{"compound": "single Ti adatom on one-layer MoSe2", "system": "unreacted with the surface", "method": "PBEsol", "remark": "the same calculation in r2SCAN+rVV10 missed its lab check", "energy gain on adsorption of an isolated atom, E(slab) + E(free atom) − E(adatom/slab) [eV]": 2.50}
{"compound": "a single Ta adatom on Pt(111)", "system": "unreacted with the surface", "method": "r2SCAN+rVV10", "remark": "this method missed its lab check; the program warned about an electronic state", "energy gain on adsorption of an isolated atom, E(slab) + E(free atom) − E(adatom/slab) [eV]": 8.31}